Formula  Space group  Case  Theory  Remark  Result
Ba₅F₂N₄Ta  Amm2, no. 38  -  r²SCAN  -  Ta–N nearest-neighbor distance 1.96 Å; Ba–N nearest-neighbor distance 2.60 Å; Ba–F nearest-neighbor distance 2.74 Å
Bi₂Ge₃Te₆  R3̄m, no. 166  -  r2SCAN+SOC  The undoped crystal's own electrons and holes change the coefficient by 10 μV/K or more up to 10¹⁸ per cm³ at 300 K, up to 10²⁰ at 600 K and up to 10²⁰ at 900 K, and the second set's often at heavier doping and lower temperature too. Those values hang on the gap, and on giving electrons and holes the same relaxation time. r2SCAN usually makes a gap too narrow. HSE06 gives these bands a gap of 0.19 eV  undoped thermopower S at 600 K with relaxation time inversely proportional to the DOS -27 μV/K; undoped thermopower S at 900 K with relaxation time inversely proportional to the DOS -39 μV/K
tungstic oxide  Pbcn, no. 60  Sb substitutional on W (Sb_W), in the growth that favours it most  r2SCAN with HSE06 band edges  -  formation energy (EF = Eg/2) 1.59 eV
double perovskite Ba₂MoO₆Zn  -  La substitutional on Ba (La_Ba), in the growth that favours it most  r2SCAN with HSE06 band edges  further charges may be stable  energy of formation for net charge +1 with the electron chemical potential at the VBM -2.66 eV; energy of formation for net charge 0 with the electron chemical potential at the VBM 0.40 eV
CoFe₂Si  Immm, no. 71  -  r2SCAN+SOC  -  magnetocrystalline anisotropy K 0.48 MJ/m³; MCA energy 0.044 meV per magnetic atom; anisotropy field 0.73 T; magnetic hardness parameter κ 0.47; theoretical (BH)_max 533 kJ/m³
FeTe₂Ti₆  P6̄2m, no. 189  -  r2SCAN+SOC  -  magnetocrystalline anisotropy K 0.077 MJ/m³; MCA energy 0.076 meV per magnetic atom
Mg₃O₄Zn  Cmmm, no. 65  interstitial H atom (Hᵢ), in the growth that favours it most  r2SCAN with HSE06 band edges  -  energy of formation for net charge +1 with the electron chemical potential at the VBM -0.91 eV
Rb2Np3IrO12  P1  193Ir Mössbauer spectrum  r²SCAN  -  quadrupole splitting (QS) at the Ir site -3.65 mm/s; Vzz at the Ir nucleus -22.9 ×10²¹ V/m²; Ir quadrupolar asymmetry parameter ηQ 0.45
Al₄O₁₅Sr₆Y₂  C2, no. 5  mobile holes (h⁺)  HSE06+SOC  The holes are so heavy that they may hop rather than move in bands, which the calculation assumes  max. power factor/τ (T = 300 K) 5.0 ×10¹⁰ W/(m K² s); max. power factor/τ (T = 600 K) 6.1 ×10¹⁰ W/(m K² s); max. power factor/τ (T = 900 K) 6.5 ×10¹⁰ W/(m K² s)
CaNiP₂V  I4̄m2, no. 119  -  r2SCAN+SOC  -  magnetocrystalline anisotropy K -0.012 MJ/m³; MCA energy -0.0063 meV per magnetic atom
CaInIrZn  C2/m, no. 12  -  r²SCAN  -  Vzz at the Ir nucleus -5.36 ×10²¹ V/m²; Ir quadrupolar asymmetry parameter ηQ 0.36
Bi₂CrO₆Zn  Cm, no. 8  -  r2SCAN+SOC  -  magnetocrystalline anisotropy K 0.042 MJ/m³; MCA energy 0.034 meV per magnetic atom
TiGeO4  P21/c  at 300 K  r²SCAN  -  κ_lat 6.0 W/(m K); isotopically pure lattice thermal conductivity 6.1 W/(m K); polycrystalline lattice thermal conductivity (100 nm grain size) 5.3 W/(m K); thermal diffusivity due to phonons 2.0 mm²/s; heat-capacity-weighted phonon–phonon linewidth in per cent of frequency 4.6
AuV₆  R3̄, no. 148  -  r²SCAN  -  Vzz at the Au nucleus 3.73 ×10²¹ V/m²; Au quadrupolar asymmetry parameter ηQ 0.00
CsHgGa2Br8  R-3  -  r2SCAN+rVV10 shifted to the HSE06 gap  -  direct optical absorption onset E_onset at 10 μm⁻¹ 3.23 eV
As₂OSr₄  I4/mmm, no. 139  interstitial Sr (Srᵢ), in the growth that favours it most  r2SCAN+rVV10 with HSE06 band edges  further charges may be stable  formation energy (EF = Eg/2) 0.45 eV
CdC6O4Cl2·3H2O  C2/c  -  r2SCAN+SOC  The undoped crystal's own electrons and holes change the coefficient by 10 μV/K or more up to 10¹⁸ per cm³ at 900 K, and the second set's often at heavier doping and lower temperature too. Those values hang on the gap, and on giving electrons and holes the same relaxation time. r2SCAN usually makes a gap too narrow. HSE06 gives these bands a gap of 2.11 eV; The holes are so heavy that they may hop rather than move in bands, which the calculation assumes  intrinsic carrier concentration at 600 K 1.9e+15 cm^-3
BiMn₂O₆  P3̄1m, no. 162  -  r2SCAN+SOC  -  mL(Mn) with spins along the c direction -0.019 μB; Mn orbital magnetic moment (spin quantization axis along [1 1̄ 0]) -0.016 μB
Ge₄In₂Ir₄La  I4̄2m, no. 121  -  r²SCAN  -  Vzz at the Ir nucleus -12.6 ×10²¹ V/m²; Ir quadrupolar asymmetry parameter ηQ 0.09
Ba4Ir  I41/amd  193Ir Mössbauer spectrum  r²SCAN  -  Ir isomer shift relative to Ir metal 2.50 mm/s; quadrupole splitting (QS) at the Ir site -3.21 mm/s; Vzz at the Ir nucleus -20.8 ×10²¹ V/m²; Ir quadrupolar asymmetry parameter ηQ 0.00
YSc2Au  Cmcm  -  r²SCAN  -  Vzz at the Au nucleus 37.8 ×10²¹ V/m²; Au quadrupolar asymmetry parameter ηQ 0.04; absolute value of the nuclear quadrupole coupling constant of gold 500 MHz; highest Au NQR frequency 250 MHz
BaInPtSn₂  Imm2, no. 44  -  r²SCAN  -  Vzz at the Pt nucleus 2.24 ×10²¹ V/m²; Pt quadrupolar asymmetry parameter ηQ 0.90
Pb₂ZrTiO₆(100) [I4mm] [perovskite (110)] grown on CuGaSe₂(110) [I4̄2d]  -  -  r2SCAN+rVV10 with HSE06 band edges  this method missed its lab check  conduction-band offset (film minus the substrate) -0.30 eV
Ba₂F₁₀Mg₃  C2/m, no. 12  antisite Ba on the Mg sublattice (Ba_Mg), site 4i at 0.43 0 0.55, in the growth that favours it most  r2SCAN with HSE06 band edges  -  energy of formation for net charge +1 with the electron chemical potential at the VBM -0.59 eV; energy of formation for net charge 0 with the electron chemical potential at the VBM 2.15 eV
CeLaNa₂Sn₂  P6̄m2, no. 187  -  r²SCAN  -  plasma energy 1.53 eV; root-mean-square Fermi velocity 4.90 ×10⁵ m/s; figure of merit ρ0λ 106 ×10⁻¹⁶ Ω m²; plasma frequency along the direction where it is lowest 1.04 eV; maximum Drude plasma frequency 2.20 eV; ρ × λ (best axis) 56.8 ×10⁻¹⁶ Ω m²
Ni₃Te₄V  P4̄3m, no. 215  -  HSE  -  computed bandgap energy 0.53 eV
Au₂Cl₂S  P1̄, no. 2  -  r2SCAN+rVV10 shifted to the HSE06 gap  -  refractive index n (λ = 589 nm) 1.99
CsHgCo2Br8  R-3  -  r2SCAN+U+rVV10  -  Vzz at the Hg nucleus -1.88 ×10²¹ V/m²; Hg quadrupolar asymmetry parameter ηQ 0.12
Bi4V2O11  P-1  Ni on V's site, in the growth that favours it most  r2SCAN with HSE06 band edges  -  energy of formation for net charge +3 with the electron chemical potential at the VBM -0.02 eV
MnNi₄  Immm, no. 71  -  r2SCAN+SOC  -  magnetocrystalline anisotropy K 0.26 MJ/m³; MCA energy 0.018 meV per magnetic atom; anisotropy field 0.48 T; magnetic hardness parameter κ 0.42; theoretical (BH)_max 338 kJ/m³
Co₂Sc₃  P3̄m1, no. 164  -  r2SCAN+SOC  -  Co orbital magnetic moment (spin quantization axis along [−0.43 −0.85 1]) 0.035 μB; mL(Co) with spins along the a direction 0.036 μB
Cr₃Na₄Se₈V  R3̄m, no. 166  -  r2SCAN shifted to the HSE06 gap  -  birefringence Δn at 589 nm 0.345